ωB97X-D3(BJ) predicts that gaseous Zn(EtCp)2 (name: bis(ethylcyclopentadienyl)zinc) has a center-to-ligand d_min(Zn–C) of 1.992 Å, a longest Zn–C distance from the central atom to a ligand of 3.359 Å and a EtCp-Zn-EtCp angle of 154 degrees.